Calculated properties

| compound | symmetry | case | method | remark | result |
|---|---|---|---|---|---|
| reaction TiCl3(O2CH)(g) + e⁻ → TiCl3⁻(g) + O2CH(g) | - | - | ωB97M-V//ωB97X-D3(BJ) | not checked against measurements | thermochemical threshold energy at 0 K 1.64 eV |
| amorphous InGaZnO4 (a-InGaZnO4) | - | O atom (bonded to 1 In, 1 Ga and 2 Zn; 3.70 Å from the defect) at interstitial H (charge -1; as a hydroxyl; nearest metals Ga at 2.3 Å, Ga at 2.4 Å, Zn at 2.4 Å, In at 2.6 Å and Zn at 2.7 Å) | HSE06 on r2SCAN geometries | such values missed their lab check; a learned potential made the glass; it may ionize in a larger cell; metals trap two of the electrons, and in HSE06 such forms are almost never as stable as charge +1; includes a lasting rearrangement of the glass | quadrupole coupling C_Q of ¹⁷O 1.78 MHz |
| hydroxylated α-cristobalite SiO2(101) (single silanols, 4.9 OH/nm²) | - | C atom (in C6H17HfN2O; bonded to 3 H and N; 3.1 Å above the adsorbate-free surface's top heavy atom) of the adsorbed product of the step O-Hf(NEtMe)3* + H2O → O-Hf(NEtMe)2(OH)* + HNEtMe (earlier: Hf(NEtMe)4 binds at O-H and loses NEtMe as HNEtMe), adsorbate coverage of 0.61 per nm² | HSE06 ΔSCF on r2SCAN+rVV10 geometries | its lab check passed, but had no case like this; the product may have lower forms | core-level C 1s binding energy (from the vacuum level of the adsorbate-free surface, calibrated to one measured line) 291.09 eV |
| gaseous WHCl | - | name: chlorohydridotungsten | ωB97M-V without VV10//ωB97X-D3(BJ) | not checked against measurements | mean static electronic polarizability 9.67 Å³ |
| zinc-blende BP | F-43m | N on P's site, neutral, 1e20 defects/cm³ | HSE06 (partly with r2SCAN force constants) + T-matrix and Boltzmann transport | the same calculation in r2SCAN missed its lab check | reduction of the lattice thermal conductivity at 300 K 26 %; added thermal resistivity at 300 K 0.65 m K/kW |
| In-Ga-Zn oxide (amorphous, 3:1:2 metal atomic ratio) | - | O atom (bonded to 3 In at 2.05 to 2.19 Å), pristine, quenched model 1 | LAK on r2SCAN geometries | such values missed their lab check; a learned potential made the glass | quadrupole coupling C_Q of ¹⁷O 5.66 MHz |
| Ni5Al3 intermetallic | Cmmm | Ni_Al-V_Al pair, axes labelled so that a is shorter than b | RPBE | not checked against measurements; a lower form of the defect may exist | binding energy (positive if they attract) (Al vacancy and Ni on Al's site) -0.05 eV |
| aluminum nitride (AlN) | - | Al-on-N antisite defect (AlN), charge 0, spin 1, about C3v symmetry, nucleus: Al with 3 N at 1.90 Å and 1 Al at 2.29 Å, 2.29 Å from the atom with the most spin | r2SCAN on HSE06 geometries | the isotropic part lacks core polarization | isotropic ²⁷Al hyperfine coupling a -19.6 MHz; axial ²⁷Al hyperfine coupling b (A∥ = a + 2b) -1.14 MHz |
| amorphous oxide of In and Ga in the atomic ratio 1:1 | - | Ga atom (with a share of the trapped electrons; neighbours O at 1.92, 1.99, 2.06 and 2.16 Å; nearest metal Ga at 2.56 Å; 1.7 Å from the defect) at an O vacancy (charge 0; the missing O was bonded to 1 In and 2 Ga; nearest metals Ga at 1.7 Å, Ga at 1.7 Å, In at 2.5 Å, In at 2.9 Å and Ga at 3.2 Å) | HSE06 on r2SCAN geometries | such values missed their lab check; a learned potential made the glass | quadrupole coupling C_Q of ⁷¹Ga -19.0 MHz; field-gradient asymmetry η 0.49 |
| amorphous In2O3 | - | O atom (bonded to 3 In; 2.34 Å from the defect) at interstitial H (charge +1; as a hydroxyl; nearest metals In at 2.5 Å, In at 2.5 Å, In at 2.6 Å, In at 2.7 Å and In at 2.8 Å) | DFT (r2SCAN) | such values missed their lab check; a learned potential made the glass | quadrupole coupling C_Q of ¹⁷O 4.85 MHz; field-gradient asymmetry η 0.54 |
| gaseous WHCl3⁺ | - | doublet, cation of: trichlorohydridotungsten | ωB97X-D3(BJ) | - | lowest Hirshfeld spin population on one Cl atom 0.03; highest Hirshfeld spin population on one Cl atom 0.14 |
| O interstitial in an amorphous Ga-Zn mixed oxide (Ga:Zn = 2:1 by moles of metal) | - | charge -2, as an oxide ion, with O bonded to Ga at 1.88 Å, Zn at 1.95 Å, Ga at 2.07 Å, Zn at 2.17 Å | DFT (r2SCAN) | a learned potential made the glass | highest harmonic wavenumber of the defect's atoms, with the host held 614 cm-1; Bader charge of that O -1.32 e |
| Al3Ta intermetallic | I4/mmm | tetragonal D0_22, Al excess of 0.2 at.% | PBEsol + transition-state theory with r2SCAN vibrations | the same calculation in r2SCAN missed its lab check on diffusion in compounds; a lower path may exist | Arrhenius activation energy at 300 °C of the net-transport (not tracer) diffusivity of Ta (in the basal plane) 4.19 eV; log10 of the net-transport (not tracer) diffusivity of Ta in cm²/s at 100 °C (in the basal plane) -58.1; log10 of the net-transport (not tracer) diffusivity of Ta in cm²/s at 300 °C (in the basal plane) -38.4; log10 of the net-transport (not tracer) diffusivity of Ta in cm²/s at 400 °C (in the basal plane) -32.9 |
| reconstruction of the clean β-phase Si3N4 (0001) face, with 5.3 N removed per nm² and 3 F put in place of each | - | surface area of 1.50 nm² per cell | RPBE//r2SCAN+rVV10 | a rebuilt layer, which a real surface needn't reach | shift of the vacuum level from the unmodified surface (against the potential deep in the slab) 1.30 eV |
| gas-phase electron-impact dissociative ionization e + GeF2(OH)2 → GeF(OH)2⁺ + F + 2e | - | - | r2SCAN-D4//ωB97X-D3(BJ) | not checked against measurements | thermochemical threshold energy at 0 K 13.80 eV |
| hafnium zirconium oxide (HfZrO4) | Pc | Mn substitutional on Hf (MnHf), spin-polarized, total moment 2 μB at charge state +1 and 3 μB at charge state 0 | HISS + one-dimensional multiphonon theory with HSE06 coupling | the spin is unsure; may be a broken-symmetry spin state; the host also self-traps holes; from an extrapolated curve; such values missed their lab check badly, and real capture can be far faster | direct multiphonon capture cross-section at 300 K (hole capture at charge 0) 1.1e-14 cm² |
| borophosphosilicate glass with three B and two P to 14 Si (modelled as Si28B6P4O75) | - | reaction B-O + NH3 → B-NH2 + H-O of one molecule with one B-O bond, at one 1.38 Å bond picked for a low transition state, with the attacked B bonded to 3 O, and the leaving O to 1 B and 1 P at an angle of 140° to the bond | PBE0-D3(BJ) on r2SCAN+rVV10 geometries | barely checked against measurements; the glass is a bond-switching model; other bonds change too; probably about 0.2 eV too low, to judge by coupled cluster on molecules | transition-state energy (relative to the free gas and the empty glass) 0.12 eV; activation barrier (from the molecule's lowest state beside the bond) 1.01 eV |
| amorphous HfO2 with 6.7 OH per nm² | - | reaction O-H* + MoCl5 → O-MoCl4* + HCl at a full inhibitor layer of ethanol (bound by EtOH + OH* → C2H5O* + H2O; 5.9 per nm²), less one molecule per cell,, 1.19 nm² cell | HSE06-D3(BJ)//r2SCAN+rVV10 | not checked against measurements; one patch of a glass that a learned potential made; the separated products may be too high | reaction energy (from the separated reactants to the separated products) -0.04 eV |
| In-Ga-Zn oxide (amorphous, 1:3:2 metal atomic ratio) | - | O atom (bonded to 2 Ga and 1 Zn at 1.84 to 2.03 Å), pristine, quenched model 7 | r2SCAN with semicore states | such values missed their lab check; a learned potential made the glass | quadrupole coupling C_Q of ¹⁷O 5.31 MHz |
| reaction Ru(EtCp)(dmpd)(g) + 28 N2O(g) → Ru(s) + 14 CO2(g) + 10 H2(g) + 28 N2(g) | - | dmpd: 2,4-dimethylpentadienyl | ωB97M(2) with measured sublimation enthalpies | the same calculation in ωB97M-V missed its lab check | reaction enthalpy at 298 K -81.73 eV |
| one K atom on free-standing pristine graphene | - | - | HSE06+rVV10 on r2SCAN+rVV10 geometries | not checked against measurements; assumes that the spin changes freely | barrier to pass through the sheet from where it lands 16.91 eV |
| polar o-phase of Hf0.5Zr0.5O2 (space group Pca2_1) doped with V at 12.5% of cation sites and charge-balanced by vacancies on 3.12% of cation sites | - | zero stress, one Zr14Hf13V4O64 special quasirandom structure (SQS) | r2SCAN+rVV10 | not checked against measurements; uncertain, as one strain is very soft | Hill bulk modulus 92 GPa; Hill shear modulus 44 GPa |
| lutetium telluride (Lu8Te) | P-62m | r2SCAN-optimized geometry | PBEsol + Boltzmann transport with a constant mean free path | the same calculation in r2SCAN missed its lab check; a component's sign depends on the scattering that is assumed; so anisotropic that a polycrystal's value can lie far from the mean | ordinary weak-field Hall coefficient at 295 K (negative if electron-like) (field along a) -3.80 ×10⁻¹⁰ m³/C; ordinary weak-field Hall coefficient at 295 K (negative if electron-like) (field along c) -0.526 ×10⁻¹⁰ m³/C; ordinary weak-field Hall coefficient at 295 K (negative if electron-like) (averaged over directions) -2.71 ×10⁻¹⁰ m³/C |
| atomic N adsorbed on Rh(111) precovered with 5.0 CH3C per nm² | - | 1.01 nm² cell | rev-vdW-DF2 | - | shortest bond from adsorbate N to surface Rh 1.89 Å |
| 4H-SiC | - | Ti–vacancy defect pair (TiSi–VSi), 4H polytype, charge -2, spin 1, on the hexagonal site of Si and the quasi-cubic site of Si, about Cs symmetry, nucleus: Si with 4 C at 1.83 to 1.91 Å, 1.83 Å from the atom with the most spin, mean of 2 alike, the 3rd highest in isotropic coupling's size of 3 such | hybrid DFT (HSE06) | the isotropic part lacks core polarization | principal ²⁹Si hyperfine value (smallest in size) 10.3 MHz; principal ²⁹Si hyperfine value (middle in size) 11.3 MHz; principal ²⁹Si hyperfine value (largest in size) 12.1 MHz |
| amorphous oxide of In and Zn in the atomic ratio 1:1 | - | Zn atom (neighbours O at 1.93, 1.96, 2.05 and 2.06 Å; H at 1.87 Å; nearest metal Zn at 2.77 Å; 1.87 Å from the defect) at interstitial H (charge 0; as H on metal; nearest metals Zn at 1.6 Å, Zn at 1.9 Å, In at 2.4 Å, Zn at 3.1 Å and Zn at 3.2 Å) | HSE06 on r2SCAN geometries | a learned potential made the glass; the structure isn't a minimum in HSE06; this form is never the stable one in HSE06 | net s spin on the atom (in its PAW sphere) -0.009 electrons; net p spin on the atom (in its PAW sphere) -0.006 electrons; net d spin on the atom (in its PAW sphere) 0.040 electrons |
| amorphous oxide of In and Zn in the atomic ratio 1:3 | - | O atom (bonded to 2 In and 2 Zn; 3.22 Å from the defect) at interstitial H (charge +1; as a hydroxyl; nearest metals Zn at 2.4 Å, Zn at 2.5 Å, Zn at 2.5 Å, Zn at 2.5 Å and In at 2.6 Å) | DFT (r2SCAN) | not checked against measurements; a learned potential made the glass; without the cell's charged background, about 0.2 eV higher per unit of positive charge; with the core hole its sign may differ | initial-state O 1s binding-energy shift (relative to its element's mean in the defect-free film) 0.37 eV; initial-state O 1s binding-energy shift (relative to the same atom without the defect) 0.19 eV |
| HfO2/SiO2 doped with Al on (001)-oriented Si | - | O atom (bonded to 2 Si at 1.63 to 1.64 Å with an angle of 119°; 2.4 Å into the amorphous SiO2 from the SiO2/HfO2 interface nearest the channel's lower face) in a stack | HSE06 ΔSCF | atoms' shifts narrowly missed their lab check; one small model of the interface | core-level O 1s binding-energy shift (relative to the mean line inside the amorphous SiO2 on the channel's upper face) 0.24 eV |
| zinc-blende InP | F-43m | Ti on In's site, charge +1, no free-carrier scattering, 1e20 defects/cm³ | HSE06 (partly with r2SCAN force constants) + T-matrix and Boltzmann transport | the same calculation in r2SCAN missed its lab check on dopants that give free carriers | lattice thermal conductivity at 300 K (with only the defect's mass change) 43.8 W/(m K) |
| atomic H adsorbed on Ir(111) precovered with 1.9 (EtCp) per nm² | - | 1.61 nm² cell | RPBE//rev-vdW-DF2 | the same calculation in rev-vdW-DF2 missed its lab check on clean surfaces; the clean surface's cell may differ in width | change in adsorption energy from the clean surface (positive if weaker) -0.25 eV |
| magnesium interstitial in amorphous SiO2 | - | E_F at midgap | DFT (r2SCAN) | not checked against measurements; a learned potential made the glass | most stable charge state 2 e |
| non-crystalline HfAl2O5 | - | reaction Hf-O + H2O → Hf-OH + H-O of one molecule with one Hf-O bond, mean from a sample of 3 typical bonds | rev-vdW-DF2 on r2SCAN+rVV10 geometries | the same calculation in r2SCAN+rVV10 missed its lab check on reaction energies; a learned potential made the glass; the search is unsure in glasses with a metal; many such bonds gave no path; at some sites the attacked bond doesn't fully break | reaction energy (from the free gas and the empty glass, negative if favourable) 0.20 eV |